At the r2SCAN+rVV10 level, HCOOH on α-cristobalite SiO2 (101) with 4.9 F per square nanometre (molecular adsorption, coverage 0.61 nm⁻²) shows a shortest hydrogen bond (O-H···F, from the adsorbate's H to the acceptor) of 1.99 Å, a largest change in C-O bond length on adsorption of -0.012 Å, a largest change in O-H bond length on adsorption of 0.003 Å and a largest change in C-H bond length on adsorption of -0.001 Å.